TiSiC2 (No. 156), aluminum dopant on a silicon site, 1 in 9; DFT (r2SCAN); substitution energy E_sub: 1.0 eV
HfTiNiSi2 (I-4m2), Zr substituting for Hf, 1 in 5; r²SCAN+rVV10; substitution energy E_sub: -0.4 eV
Ca2MgZn4Ge3 (No. 115), silver dopant on a magnesium site, 1 in 4; hybrid DFT (HSE06); substitution energy E_sub: 0.2 eV
MgGaAlO4 (No. 12), tin dopant on a gallium site, 1 in 6; r²SCAN+D3(BJ)-ATM (remark: doubtful: it includes the strain energy of another functional's geometry); substitution energy E_sub: 3.9 eV
ZrTa3Ir4Si4 (No. 6), manganese dopant on a tantalum site (next to 6 Ir, 5 Si and 4 Ta), 1 in 6; DFT (r2SCAN); substitution energy E_sub: 1.1 eV
cuprite cuprous oxide, sodium dopant on a copper site, 1 in 16; MS1 (remark: doubtful: it includes the strain energy of another functional's geometry); substitution energy E_sub: -1.5 eV
Ga3Al4BN8 (No. 8), tin dopant on a gallium site (site 2 of 2), 1 in 12; SevenNet-l3i5 (machine-learned potential); substitution energy E_sub: 2.4 eV
TaWS4 (No. 160), bismuth dopant on a sulfur site (site 4 of 4), 1 in 16; rev-vdW-DF2 (remark: doubtful: it includes the strain energy of another functional's geometry); substitution energy E_sub: 2.6 eV